## rupture of the Si–N linkage of Si(OH)₃–NH₂ (a molecular model of silicon nitride) by H₃PO₄ and H₃O⁺ acting together in water, 1 M pre-complexed etchant, +3 explicit H2O, associative route
ωB97M-V/C-PCM//B3LYP-D4 results
remark: this method missed its lab check
G(reactant complex) − G(separated reactants) at 25 °C: -26.8 kJ/mol
Gibbs free energy change at 25 °C from the separated reactants to transition state 1 (Si-O bond-forming step): -1.1 kJ/mol
free energy of the adduct intermediate relative to the isolated reactants at 25 °C: -29.8 kJ/mol
Gibbs energy of the Si–N cleavage/H-transfer transition state TS2 at 25 °C relative to the reactants at infinite separation: -12.2 kJ/mol
Gibbs energy ΔG of the post-reactive complex relative to the reactants at infinite separation (25 °C): -93.3 kJ/mol